Calculated properties

Platinum at the nickel position in cubic NiFe₃ (Pm3̄n, #223) (25% Pt-doped) was studied in PBEsol+DMFT, where its largest paramagnetic-state d-shell local moment at long times equals 2.080 μB and its instantaneous d-shell moment (maximum over sites) equals 2.522 μB.
Pd2CuAs (Fm-3m) was studied in PBEsol+DMFT, where its largest paramagnetic-state d-shell local moment at long times equals 0.014 μB and its instantaneous d-shell moment (maximum over sites) equals 0.707 μB.
The (100) surface of Fe2TlS2 (I4/mmm) (3.6 Å film) was studied in PBEsol+DMFT, where its largest paramagnetic-state d-shell local moment at long times equals 1.346 μB, its instantaneous d-shell moment (maximum over sites) equals 2.183 μB and its quasiparticle mass enhancement 1/Z equals 2.641.
Within PBEsol+DMFT, arsenic at the nitrogen position in hexagonal Co₃N (P6₃22, #182) (1 out of 6) is found to have a largest paramagnetic-state d-shell local moment at long times of 0.651 μB and an instantaneous d-shell moment (maximum over sites) of 1.597 μB.
Within PBEsol+DMFT, tetragonal AlCr (P4/nmm, #129) is found to have a largest paramagnetic-state d-shell local moment at long times of 0.209 μB and an instantaneous d-shell moment (maximum over sites) of 1.946 μB.
a (0001)-oriented rhombohedral Ni₂Co₂Fe surface (R3̄m, #166) (10.1 Å thin film) was studied in PBEsol+DMFT, where its largest paramagnetic-state d-shell local moment at long times equals 1.898 μB and its instantaneous d-shell moment (maximum over sites) equals 2.435 μB.
tetragonal Co₈W₃Nb (P4̄m2, #115) was studied in PBEsol+DMFT, where its largest paramagnetic-state d-shell local moment at long times equals 0.349 μB, its instantaneous d-shell moment (maximum over sites) equals 1.743 μB and its quasiparticle mass enhancement 1/Z equals 1.438.
monoclinic Fe₃NbLi₄O₁₂ (P2, #3) was studied in PBEsol+DMFT (remark: not the ground state), where its largest paramagnetic-state d-shell local moment at long times equals 2.849 μB and its instantaneous d-shell moment (maximum over sites) equals 3.109 μB.
Within PBEsol+DMFT, orthorhombic RuFeBe₂Si₂ (Amm2, #38) is found to have a largest paramagnetic-state d-shell local moment at long times of 0.056 μB, an instantaneous d-shell moment (maximum over sites) of 1.560 μB and a quasiparticle mass enhancement 1/Z of 1.189.
The (001) surface of TiMoSi (Pnma) (16.1 Å film) was studied in PBEsol+DMFT, where its largest paramagnetic-state d-shell local moment at long times equals 0.169 μB, its instantaneous d-shell moment (maximum over sites) equals 1.775 μB and its quasiparticle mass enhancement 1/Z equals 1.138.
tetragonal CoFe₂Mn₂ (I4/mmm, #139) was studied in PBEsol+DMFT, where its largest paramagnetic-state d-shell local moment at long times equals 1.917 μB and its instantaneous d-shell moment (maximum over sites) equals 2.396 μB.
Zinc at the titanium position in tetragonal AgTi₂ (I4/mmm, #139) (1 out of 18) was studied in PBEsol+DMFT, where its largest paramagnetic-state d-shell local moment at long times equals 0.149 μB and its instantaneous d-shell moment (maximum over sites) equals 1.692 μB.
MnNaSi₂O₆ clinopyroxene was studied in PBEsol+DMFT, where its largest paramagnetic-state d-shell local moment at long times equals 3.908 μB and its instantaneous d-shell moment (maximum over sites) equals 3.979 μB.
The (100) surface of SrFeRhAs2 (I-4m2) (6.0 Å film) was studied in PBEsol+DMFT, where its largest paramagnetic-state d-shell local moment at long times equals 2.098 μB and its instantaneous d-shell moment (maximum over sites) equals 2.426 μB.
Calcium at the strontium position in orthorhombic Fe₂SrOSe₂ (Pmmn, #59) (1 out of 4) was studied in PBEsol+DMFT (remark: not the ground state), where its largest paramagnetic-state d-shell local moment at long times equals 3.791 μB and its instantaneous d-shell moment (maximum over sites) equals 3.825 μB.
Within PBEsol+DMFT, a neutral Cr vacancy in Rb2CrH5 (P4/mmm) (32-atom cell) (remark: not the ground state) is found to have a largest paramagnetic-state d-shell local moment at long times of 3.937 μB and an instantaneous d-shell moment (maximum over sites) of 4.045 μB.
a (110)-oriented tetragonal Al₄Mo surface (I4/m, #87) (9.3 Å thin film) was studied in PBEsol+DMFT, where its largest paramagnetic-state d-shell local moment at long times equals 0.201 μB, its instantaneous d-shell moment (maximum over sites) equals 1.715 μB and its quasiparticle mass enhancement 1/Z equals 1.119.
A neutral manganese antisite on the indium site in hexagonal In₂MnZr₆ (P6̄2m, #189) (27-atom simulation cell) was studied in PBEsol+DMFT, where its largest paramagnetic-state d-shell local moment at long times equals 0.713 μB and its instantaneous d-shell moment (maximum over sites) equals 2.207 μB.
Niobium at the magnesium position in rock-salt MgSe (1 out of 16) was studied in PBEsol+DMFT, where its largest paramagnetic-state d-shell local moment at long times equals 2.806 μB and its instantaneous d-shell moment (maximum over sites) equals 2.981 μB.
Tellurium at the magnesium position in rocksaline MoMgN₂ (1 out of 8) was studied in PBEsol+DMFT, where its largest paramagnetic-state d-shell local moment at long times equals 0.092 μB and its instantaneous d-shell moment (maximum over sites) equals 1.678 μB.
Within PBEsol+DMFT, arsenopyrite-type FeAsTe is found to have a largest paramagnetic-state d-shell local moment at long times of 0.000 μB and an instantaneous d-shell moment (maximum over sites) of 1.614 μB.
The (100) surface of BaMn2C2 (I4/mmm) (8.9 Å film) was studied in PBEsol+DMFT, where its largest paramagnetic-state d-shell local moment at long times equals 1.315 μB, its instantaneous d-shell moment (maximum over sites) equals 2.263 μB and its quasiparticle mass enhancement 1/Z equals 2.019.
a (100)-oriented tetragonal MnMgP surface (P4/nmm, #129) (7.4 Å thin film) was studied in PBEsol+DMFT, where its largest paramagnetic-state d-shell local moment at long times equals 3.085 μB and its instantaneous d-shell moment (maximum over sites) equals 3.312 μB.
Within PBEsol+DMFT, monoclinic RuAsP (P2/m, #10) is found to have a largest paramagnetic-state d-shell local moment at long times of 0.057 μB and an instantaneous d-shell moment (maximum over sites) of 1.416 μB.
ZrFeNi2Pd2 (Imm2) was studied in PBEsol+DMFT, where its largest paramagnetic-state d-shell local moment at long times equals 2.791 μB and its instantaneous d-shell moment (maximum over sites) equals 2.880 μB.
monoclinic Ni₄MnSi₅Ge (Cm, #8) was studied in PBEsol+DMFT, where its largest paramagnetic-state d-shell local moment at long times equals 3.584 μB and its instantaneous d-shell moment (maximum over sites) equals 3.721 μB.
Within PBEsol+DMFT, Co5NiS8 (I-4m2) is found to have a largest paramagnetic-state d-shell local moment at long times of 0.460 μB and an instantaneous d-shell moment (maximum over sites) of 1.565 μB.
Within PBEsol+DMFT, Ni4Ag5 (I4/mmm) is found to have a largest paramagnetic-state d-shell local moment at long times of 0.405 μB, an instantaneous d-shell moment (maximum over sites) of 1.014 μB and a quasiparticle mass enhancement 1/Z of 2.718.
Within PBEsol+DMFT, iron at the cobalt position in tetragonal Co₂CaSiP (I4mm, #107) (1 out of 10) is found to have a largest paramagnetic-state d-shell local moment at long times of 0.240 μB and an instantaneous d-shell moment (maximum over sites) of 1.678 μB.
Y5Ru2O12 (C2/m) was studied in PBEsol+DMFT, where its largest paramagnetic-state d-shell local moment at long times equals 1.858 μB and its instantaneous d-shell moment (maximum over sites) equals 2.264 μB.
Within PBEsol+DMFT, a neutral platinum monovacancy (site 2 of 4) in trigonal Pt₄VSSe₉ (P3m1, #156) (45-atom simulation cell) is found to have a largest paramagnetic-state d-shell local moment at long times of 1.952 μB and an instantaneous d-shell moment (maximum over sites) of 2.438 μB.
rhombohedral AgNiCo₃Nb (R3m, #160) was studied in PBEsol+DMFT, where its largest paramagnetic-state d-shell local moment at long times equals 0.439 μB, its instantaneous d-shell moment (maximum over sites) equals 1.761 μB and its quasiparticle mass enhancement 1/Z equals 1.707.